DFT results

Compound & System & Functional & Remark & Vacuum work function [eV] \\
\hline
titanium diselenide & nanosheet & DFT (LDA) & - & 5.6 \\
carbon & nanosheet, two monolayers in the same orientation, carbon above carbon & DFT (LDA) & doubtful & 4.4 \\
NbS2 & sheet & PBE+D3(BJ) & - & 6.0 \\
tantalum diselenide & nanosheet & MS2 & - & 5.5 \\